{"compound": "bare W(110)", "system": "tetrakis(dimethylamido)hafnium adsorbed on a full inhibitor layer of FC6H4NH2 (bound by FC6H4NH2 → C6H5NF* + ½ H2; 2.7 per nm²), less one molecule per cell,, 1.48 nm² cell", "method": "optB88-vdW//r²SCAN+rVV10", "remark": "not checked against measurements", "adsorption energy for molecular (undissociated) adsorption, negative if favourable [eV]": -1.20}
{"compound": "bare TiN(100)", "system": "MoCl5 adsorbed on a full inhibitor layer of diethyl disulfide (bound by Et2S2 → 2 C2H5S*; 2.8 per nm²), 1.78 nm² cell", "method": "optB88-vdW//r²SCAN+rVV10", "remark": "not checked against measurements; its electronic state is in doubt; the adsorbed precursor is ionized, so this holds only at about one per cell", "adsorption energy for molecular (undissociated) adsorption, negative if favourable [eV]": -1.44}
{"compound": "methylated amorphous SiO2 (a model of SiOCH), with 2.8 Si-CH3 and 1.4 OH per nm², carrying the product of O-H* + WCl5 → O-WCl4* + HCl", "system": "H2 adsorbed, 1.45 nm² cell", "method": "HSE06-D3(BJ)//r²SCAN+rVV10", "remark": "not checked against measurements; one patch of a glass that a learned potential made; the reference surface relaxed to a lower form; the slab may have a lower form", "adsorption energy for molecular (undissociated) adsorption, negative if favourable [eV]": -0.04}
{"compound": "bare Ru(0001)", "system": "HfCl4 adsorbed on a full inhibitor layer of 1,3-diisopropylimidazol-2-ylidene (bound by IiPr → C9H15N2* + ½ H2; 1.9 per nm²), 1.57 nm² cell", "method": "r²SCAN+rVV10", "remark": "not checked against measurements", "adsorption energy for molecular (undissociated) adsorption, negative if favourable [eV]": -0.49}
{"compound": "a-HfO₂ with a surface OH coverage of 6.7 per nm²", "system": "tetrakis(dimethylamido)hafnium adsorbed on a full inhibitor layer of isopropanol (bound by iPrOH + OH* → C3H7O* + H2O; 5.0 per nm²), less one molecule per cell,, 1.19 nm² supercell", "method": "optB88-vdW//r²SCAN+rVV10", "remark": "not checked against measurements; one patch of a glass that a learned potential made", "adsorption energy for molecular (undissociated) adsorption, negative if favourable [eV]": -0.94}
{"compound": "clean Cu(111) surface", "system": "tricarbonyl(1,3-cyclohexadiene)ruthenium adsorbed on a full inhibitor layer of pyridine (bound by pyridine → C5H4N* + ½ H2; 4.7 per nm²), less one molecule per cell,, 1.48 nm² supercell", "method": "optB88-vdW//r²SCAN+rVV10", "remark": "not checked against measurements", "adsorption energy for molecular (undissociated) adsorption, negative if favourable [eV]": -0.85}